First-principles data

compound	space group	system	functional	remark	cell spin magnetic moment [μB]	largest local magnetic moment (spin contribution) [μB]
Fe$_{2}$Cd$_{25}$S$_{27}$	I4mm	middle pair	r²SCAN+rVV10	doubtful: the moment doesn't fit the electron count, so bands are partly filled on this k-mesh	8.304	3.581
Cs3TeO4F	P-43m	neutral F interstitial, 36-atom cell	r2SCAN	-	1	0.575
rhombohedral CdUO$_{4}$	-	Ga$_{Cd}$ defect, 1 in 4	PBEsol+U+D4	-	1	0.883
Cs2FeNiC6N6	Fm-3m	neutral N vacancy, 32-atom cell	r²SCAN+rVV10	-	3	1.700